Compound & Space group & System & Method & Remark & Result \\
\hline
CsYIn$_2$I$_4$Br$_2$ & P1 & uniaxially strained by +1% along [001] & PBEsol & - & unit cell dimension a 8.279 angstrom; cell length b 8.286 angstrom; unit cell dimension c 8.740 angstrom; density ρ 4.176 g cm⁻³; mean NN distance 3.038 angstrom; shortest In nearest-neighbour distance 3.230 angstrom \\
NiCuAl & Imm2 & fixed PtCuAl cell & PBEsol & - & calculated electronic band gap 0.0 eV \\
MgLa2Zn & P4/mmm & - & LDA & - & density of states N(E) averaged over approximately E$_F$ ± 0.2 eV 0.906 states/eV per atom; Fermi-surface average of v$_F$ 3.279 10⁵ m/s \\
rubidium hexafluorotantalate & Fm$\bar{3}$m & uniaxially strained by -1% along [001] & HSE06 & - & calculated lowest direct band-gap energy E$_{dir}$ 8.803 eV \\
titanium orthosilicate & F$\bar{4}$3m & under biaxial strain of +1.5% in the (001) plane & MACE-MPA-0 (machine-learned potential) & - & cell volume per atom 21 Å3/atom \\
BaSrSe2O6 & R-3 & +1.5% uniaxial strain along [1-100], other dimensions held & PBEsol & without LO-TO splitting & ω$_{max}$(Γ) 764 cm-1 \\
Co$_2$Zn$_2$Ge & P$\bar{3}$m1 & uniaxially strained by -2.4% along [11$\bar{2}$0] & r2SCAN & - & cell volume per atom 13 Å3/atom \\
Ca$_2$RuZn$_3$ & R$\bar{3}$m & - & r2SCAN & - & cell volume per atom 19 Å3/atom \\
Ga$_3$NPSb & P3m1 & at 2 gigapascals & LDA & - & density of states N(E) averaged over approximately E$_F$ ± 0.2 eV 0.175 states/eV per atom \\
PtBr$_2$ClI & C2/m & - & rev-vdW-DF2 & - & formation energy from the elements -0.5 eV/atom \\
CrCo$_2$ & Immm & - & PET-OMat-S (machine-learned potential) & - & Hill shear modulus 118.2 GPa; Young's modulus (Voigt–Reuss–Hill average) 295.5 GPa; Hill-averaged Poisson ratio 0.250; longitudinal wave velocity of the polycrystalline aggregate 6.346 km s⁻¹; polycrystalline transverse sound velocity 3.663 km s⁻¹; Θ$_D$ (elastic) 549.9 K \\
Sr$_2$NiCu & R3m & - & HSE06 & doubtful & Fermi-surface average of v$_F$ 4.499 10⁵ m/s \\
CsSnFBr$_2$ & P2$_1$/m & at 6 gigapascals & MACE-MPA-0 (machine-learned potential) & - & cell volume per atom 26 Å3/atom \\
MnPt$_5$ & Cmmm & under biaxial strain of -2% in the (010) plane & r2SCAN+rVV10 & - & density of states N(E) averaged over approximately E$_F$ ± 0.2 eV 0.734 states/eV per atom; near-E$_F$ spin polarization 20.90 %; maximum atom-resolved spin moment 4.140 Bohr magnetons \\
vanadium ditelluride & P$\bar{3}$m1 & - & LDA & - & net magnetization 0.0 Bohr magnetons per atom \\
BaGa$_2$S$_2$Te$_2$ & Cccm & - & r2SCAN & - & one-third of the trace of the high-frequency dielectric tensor 5.823; long-wavelength index of refraction (isotropic average) 2.413 \\